r2SCAN run on Sc2In2AlN5 (No. 160), V_In[0] (site 2 of 2), 40-atom host supercell (remark: doubtful: the moment doesn't fit the electron count, so bands are partly filled on this k-mesh) finished: net spin moment of the cell = 1.815 μB, largest spin moment on one atom = 0.234 μB
PBEsol+D3 run on In3GaTe2Se2 (P3m1), P substituting for Se (next to 3 Ga), 1 in 8 (remark: doubtful) finished: net spin moment of the cell = 0.119 μB, largest spin moment on one atom = 0.025 μB
HSE06 run on Sc3AlN4 (No. 47), V_Al[0], +0.75% equibiaxial strain in (100) ∥ cubic {110}, supercell size: 32 atoms (remark: doubtful) finished: net spin moment of the cell = 0.249 μB, largest spin moment on one atom = 0.048 μB
r2SCAN+rVV10 run on Bi2CoAlO6 (No. 25), V_O[0] (next to 2 Al), 30-atom host supercell (remark: not the ground state) finished: net spin moment of the cell = 10 μB, largest spin moment on one atom = 2.796 μB
PBE run on Sc3In2N5 (No. 12), C_N (site 1 of 3), 6.67% C-doped (remark: doubtful) finished: net spin moment of the cell = 0.254 μB, largest spin moment on one atom = 0.043 μB
r2SCAN+rVV10 run on Na2NiO2 (No. 71), V_Ni[0], 35-atom host supercell finished: net spin moment of the cell = 2 μB, largest spin moment on one atom = 0.469 μB
PBEsol run on GaAlN2 (P3m1), Zn substituting for Al, 11.1% Zn (remark: doubtful: the moment doesn't fit the electron count, so bands are partly filled on this k-mesh) finished: net spin moment of the cell = 0.706 μB, largest spin moment on one atom = 0.066 μB
PBEsol run on ScGa4Al3N8 (No. 6), V_Ga[0] (site 1 of 4), 32-atom host supercell (remark: doubtful: the cell, or its vacuum, may be too small for this result) finished: net spin moment of the cell = 0.998 μB, largest spin moment on one atom = 0.453 μB
LDA run on Y2CdSe4 (No. 141), As_Se, 1 in every 16 substituted (remark: doubtful) finished: net spin moment of the cell = 0.069 μB, largest spin moment on one atom = 0.012 μB
PBE run on Zn2SSe (No. 156), V_Zn[0] (next to 1 S and 3 Se), 36-atom host supercell (remark: doubtful: the moment doesn't fit the electron count, so bands are partly filled on this k-mesh) finished: net spin moment of the cell = 0.750 μB, largest spin moment on one atom = 0.102 μB
r2SCAN+D3(BJ) run on Ga4Te3Se (No. 156), Ga_Te[0] (site 2 of 3), 32-atom host supercell (remark: doubtful: the moment doesn't fit the electron count, so bands are partly filled on this k-mesh) finished: net spin moment of the cell = 0.788 μB, largest spin moment on one atom = 0.150 μB
r2SCAN+D3(BJ)-ATM run on Mg4HfTiO8 (No. 12), H_i[0], 28-atom host supercell (remark: doubtful) finished: net spin moment of the cell = 1 μB, largest spin moment on one atom = 0.341 μB
PBE+D3(BJ) run on 6H-ZnS, V_Zn[0] (site 3 of 3), 36-atom host supercell finished: net spin moment of the cell = 0.029 μB, largest spin moment on one atom = 0.005 μB
r2SCAN run on Ga7AlN8 (No. 8), Si_N (site 2 of 6), 1 in every 24 substituted finished: net spin moment of the cell = 1 μB, largest spin moment on one atom = 0.169 μB
r2SCAN run on Al2O3 (R-3), neutral Al vacancy (site 3 of 3), 40-atom cell finished: net spin moment of the cell = 3 μB, largest spin moment on one atom = 0.576 μB
PBE run on SnPS3, Ga_Sn in a sheet, 1 in every 6 substituted finished: net spin moment of the cell = 1 μB, largest spin moment on one atom = 0.289 μB
PBEsol run on HfZrO4 (No. 115), F_O (next to 2 Zr), 25% F-doped (remark: doubtful) finished: net spin moment of the cell = 0.102 μB, largest spin moment on one atom = 0.069 μB
PBE run on Pb3ZrTi2O9 (No. 99), V_O[0] (site 2 of 6), 30-atom host supercell (remark: doubtful) finished: net spin moment of the cell = 0.307 μB, largest spin moment on one atom = 0.125 μB
PBEsol run on In2AlGaO6 (P-6m2), neutral In vacancy, 30-atom cell finished: net spin moment of the cell = 2.998 μB, largest spin moment on one atom = 0.295 μB
PBEsol run on CsAsSe2 (No. 14), V_As[0] (site 1 of 2), 32-atom host supercell (remark: doubtful) finished: net spin moment of the cell = 0.334 μB, largest spin moment on one atom = 0.085 μB
r2SCAN run on rhombohedral B4C (No. 166), V_B[0] (next to 6 B), 60-atom host supercell finished: net spin moment of the cell = 1 μB, largest spin moment on one atom = 0.080 μB
LDA run on rutile TiO2 (No. 136), F_i[0], 24-atom host supercell finished: net spin moment of the cell = 1 μB, largest spin moment on one atom = 0.486 μB
r2SCAN+D4 run on Ca4PBiO (No. 107), V_P[0], 35-atom host supercell finished: net spin moment of the cell = 0.965 μB, largest spin moment on one atom = 0.100 μB
rVV10 run on C (No. 166), V_C[0] (site 2 of 2), 36-atom host supercell (remark: doubtful: the moment doesn't fit the electron count, so bands are partly filled on this k-mesh) finished: net spin moment of the cell = 1.556 μB, largest spin moment on one atom = 0.159 μB